Calculated properties

1. orthorhombic SrCa₂Te₃ (Immm, no. 71), V_Te, crystallographic position 4j, x/a = 0.5, y/b = 0, z/c = 0.17: r²SCAN+rVV10 with HSE06 band edges (remark: further charges may be stable) PL band width W(300 K) for electron capture by the +2 state 0.36 eV
2. cubic Sc2O3 (Ia-3), interstitial W: DD-RSH-CAM (remark: further charges may be stable) FWHM at room temperature of the luminescence from hole capture by a centre of charge +2 0.64 eV
3. ScSiSe3 (R-3), interstitial H: r²SCAN+rVV10 with HSE06 band edges PL band width W(300 K) for electron capture by the 0 state 0.37 eV
4. Mg2Al4Si5O18 (Cccm), Mg on Al's site, site 8k at 0.25 0.25 0.25: r²SCAN with HSE06 band edges (remark: further charges may be stable) PL band width W(300 K) for electron capture by the 0 state 0.85 eV
5. orthorhombic CsAgCl₂ (Cmcm, no. 63), substitutional vanadium on the Ag site: r²SCAN+rVV10 with HSE06 band edges PL band width W(300 K) for electron capture by the +2 state 0.51 eV
6. K2TeO3 (P-3), N on O's site: r²SCAN with HSE06 band edges FWHM at room temperature of the luminescence from hole capture by a centre of charge -1 0.53 eV
7. MoO3 (P63/m), F on O's site, site 6h at 0.01 0.28 0.25: r²SCAN with HSE06 band edges (remark: further charges may be stable) FWHM at room temperature of the luminescence from hole capture by a centre of charge 0 0.62 eV
8. scheelite-type KTcO₄, N_O: r²SCAN with HSE06 band edges PL band width W(300 K) for electron capture by the 0 state 0.57 eV
9. monoclinic TiSi₂O₆ (C2/c, no. 15), V_O, on the 8f position with (x, y, z) = (0.14, 0.49, 0.96): r²SCAN with HSE06 band edges FWHM at room temperature of the luminescence from hole capture by a centre of charge +1 0.73 eV
10. monoclinic Al₇BN₈ (Cm, no. 8), Asᵢ: DFT-HSE06 FWHM at room temperature of the luminescence from hole capture by a centre of charge 0 0.71 eV
11. kyawthuite (BiSbO₄), Oᵢ: r²SCAN with HSE06 band edges FWHM at room temperature of the luminescence from hole capture by a centre of charge -2 0.61 eV
12. orthorhombic La(CN₂)F (Cmcm, no. 63), V_La: r²SCAN with HSE06 band edges (remark: further charges may be stable) PL band width W(300 K) for electron capture by the -2 state 0.57 eV